* KGeO<sub>6</sub>I in P312, neutral oxygen self-interstitial, 27-atom cell, from the pure elements: HSE formation energy 1.90 eV
* Y<sub>2</sub>PdCu<sub>3</sub>Ga<sub>4</sub> in P-4m2, neutral yttrium vacancy, 30-atom cell, from the pure elements: r2SCAN+SOC (remark: doubtful: it includes the strain energy of another functional's geometry) formation energy 4.11 eV
* Au<sub>6</sub>Cu<sub>2</sub>Ga in C2/m, neutral gold antisite on the gallium site, 36-atom cell, from the pure elements: LDA (remark: doubtful: it includes the strain energy of another functional's geometry) formation energy 0.44 eV
* YPdAuIn in F-43m, neutral yttrium antisite on the indium site, 32-atom cell, from the pure elements: GGA-PBEsol formation energy -0.21 eV
* Sc<sub>3</sub>InAl<sub>2</sub>N<sub>6</sub> in P2/m, neutral nitrogen vacancy (next to 4 Al and 2 Sc), 24-atom cell, from the pure elements: r²SCAN formation energy 4.06 eV
* Mg<sub>4</sub>PtCu in I422, neutral copper vacancy, 48-atom cell, from the pure elements: PET-OMAD-S (machine-learned potential) formation energy 0.75 eV
* Ta<sub>4</sub>Mo<sub>3</sub> in I4/mmm, neutral tantalum vacancy (8-fold site), 35-atom cell, Mo-rich: HSE (remark: doubtful: it includes the strain energy of another functional's geometry) formation energy 5.00 eV
* SrLaSi<sub>4</sub> in I-4m2, neutral strontium self-interstitial, 30-atom cell, from the pure elements: MACE-MPA-0 (machine-learned potential) formation energy 4.52 eV
* IrPdZnSn in I-4m2, neutral tin vacancy, 32-atom cell, from the pure elements: r2SCAN+D3(BJ) formation energy 1.57 eV
* RhTaO4 in P2/c, neutral Cu interstitial, 48-atom cell, from the pure elements: HSE (remark: doubtful: it includes the strain energy of another functional's geometry) formation energy 3.86 eV
* InAl<sub>2</sub>AsSb<sub>2</sub> in P1, neutral oxygen in an interstitial position, 48-atom cell, from the pure elements: r²SCAN (remark: doubtful) formation energy -1.70 eV
* Zr2IrPt3Si4 in P-4m2, neutral Pt-on-Ir antisite, 40-atom cell, from the pure elements: GGA-PBEsol formation energy 0.39 eV
* KSrBr<sub>3</sub> in R-3, neutral bromine vacancy, 30-atom cell, from the pure elements: HSE formation energy 4.32 eV
* Sr<sub>6</sub>RhPt in P-31c, neutral rhodium vacancy, 32-atom cell, from the pure elements: HSE (remark: doubtful: it includes the strain energy of another functional's geometry) formation energy 0.84 eV
* InAl2P3 in R3, neutral P vacancy (site 4 of 4), 48-atom cell, from the pure elements: r2SCAN+D3(BJ)-ATM formation energy 4.30 eV
* Sc<sub>4</sub>ZnS<sub>2</sub> in Cmcm, neutral scandium vacancy (next to 2 S and 2 Zn), 28-atom cell, from the pure elements: r²SCAN formation energy 2.65 eV